Q: What does r2SCAN give for NaHf2N3 [P-3m1, no. 164] (+0.5% biaxial strain in the (0001) plane)?
A: The volume is 12.7 Å³ per atom.

Task: estimate the TASK result for Na2NiO2 [P-3m1, no. 164].
Answer: largest spin moment on one atom 1.216 μB

Q: What does PBEsol give for Ru2AlGa [P4/mmm, no. 123]?
A: The elastic Debye temperature is 483.4 K.

Task: estimate the r2SCAN result for Sr2CaO3 [P-3m1, no. 164].
Answer: hole mass (harmonic mean over directions) 0.884 m_e

Q: What does optB88-vdW+SOC give for Rh3CoGa2 [P-3m1, no. 164]?
A: The density of states within about 0.2 eV of the Fermi level is 0.927 states/eV per atom, the largest spin moment on one atom is 1.775 μB and the largest orbital moment on one atom, in size is 0.175 μB.

Task: estimate the LAK result for SrPbTi2SnO8 [Cm, no. 8] (remark: doubtful: it includes the strain energy of another functional's geometry).
Answer: formation energy -2.78 eV per atom

Q: What does PBE0 give for Rb2AgCuTe2 [P-6m2, no. 187]?
A: The calculated smallest direct gap is 1.960 eV.

Task: estimate the PBEsol result for rock salt zirconium nitride [Fm-3m, no. 225] (+6.75% shear strain between [001] and [110]) (remark: without LO-TO splitting).
Answer: highest zone-center phonon frequency 503 cm⁻¹